r2SCAN meta-GGA run on Cr23C6-type Co23B6, dilute P solute (remark: it replaces Co) finished: solution energy at the solubility limit = 0.57 eV, relaxation volume ΔV_rel = -1.9 Å³ per solute atom
r2SCAN meta-GGA run on CoNi3Si8 (cobalt nickel silicide) (Pm-3m), dilute B replacing Si (BSi) finished: solution energy at the solubility limit = 1.33 eV, relaxation volume ΔV_rel = -6.9 Å³ per solute atom
r2SCAN meta-GGA run on Cu3Au-type MnNi3, dilute Si solute (remark: it replaces Mn) finished: solution energy at the solubility limit = 0.11 eV, relaxation volume ΔV_rel = -3.4 Å³ per solute atom
r2SCAN meta-GGA run on hexagonal Pd2Si, dilute Nb solute (remark: it replaces Pd) finished: solution energy at the solubility limit = 0.91 eV, relaxation volume ΔV_rel = 4.4 Å³ per solute atom